Computed values

| crystal | space group | case | functional | remark | result | experimental value |
|---|---|---|---|---|---|---|
| ZnSnBiSb (01-12) surface | R3m, #160 | - | r2SCAN+rVV10 | - | surface energy 0.6 J/m² | - |
| Gd2Os | P21/m, #11 | - | r2SCAN+rVV10 | - | formation energy -0.1 eV per atom | - |
| β-K2SO4-type Ba2SiO4 | - | - | HSE06 hybrid DFT | - | net magnetic moment 0.0 μB per atom | - |
| Nb7Ga | Im-3m, #229 | neutral vacancy on the Nb sublattice, Nb-rich chemical potentials | r2SCAN meta-GGA | - | formation energy 2.4 eV | - |
| MgHgSe2 | I-42d | elements: metals | HSE06 hybrid DFT | - | energy of the cheapest swap of two unlike atoms -0.01 eV | - |
| NaPtCu | Imma, #74 | - | r2SCAN+rVV10 | - | shear modulus 52 GPa; Young's modulus 134 GPa | - |
| Y4As3 | I-43d, #220 | - | revTPSS | - | net magnetic moment 0.0 μB per atom | - |
| Ga4TeSe3 | Cm, #8 | - | r2SCAN+rVV10 | - | share of the equilibrium shape on its main form of face 73 %; elongation of the equilibrium shape 1.01 | - |
| SrMgAg5 | I-4m2, #119 | - | revTPSS | - | calculated band gap 0.0 eV | - |
| Dy3GaO6 | Cmc21, #36 | - | r2SCAN+rVV10 | 4f moments left out | net magnetic moment 0.0 μB per atom | - |
| Li2CdSnS4 | Pmn21 | - | r2SCAN meta-GGA | - | calculated least direct gap 2.45 eV | band gap = 3.26 eV (orthorhombic) |
| TaNb2Au (0 0 1) surface | Cmmm, #65 | - | r2SCAN meta-GGA | - | adsorption energy of CO by r2SCAN -1.21 eV | - |
| GeSi7 (1 0 0) surface | P-43m, #215 | - | the study of adsorption in HSE06 (starting from r2SCAN's structures) | - | adsorption energy of CO by HSE06 -0.85 eV | - |
| Ba3Sr4O7 | Immm | - | G0W0@r2SCAN | - | calculated excess of the least direct gap over the band gap by G0W0, before the exciton 0.02 eV | - |
| Cu3In2GaSe6 | C2, #5 | - | HSE06 hybrid DFT | - | calculated least direct gap 0.99 eV; calculated band gap with spin-orbit coupling 0.91 eV | - |
| Na2Lu2B2TeO10 | P21/c, #14 | - | HSE06 hybrid DFT | - | calculated least direct gap 5.10 eV | - |